Computed values

We ran r²SCAN on ScAg$_{2}$Au [Pmmn] and found that its hyperbolic window width is 0.00 eV and its mean interband ε″ (800–2500 nm) is 30.